Simulation summary

Q: What does r2SCAN give for C on O's site with added F near the interface of amorphous SiO2 on amorphous InGaZnO4 (1.7 Å into the amorphous InGaZnO4 from interface 1) (remark: one site in one model; one charge is only metastable; the passivant doesn't stay bonded at the defect; includes a wider rearrangement of the stack; an unsure charge correction; the same calculation in HSE06 missed its lab check)?
A: The (+5/+4) charge transition level above the VBM of amorphous InGaZnO₄ is 3.16 eV and the (+3/+2) charge transition level above the VBM of amorphous InGaZnO₄ is 3.44 eV.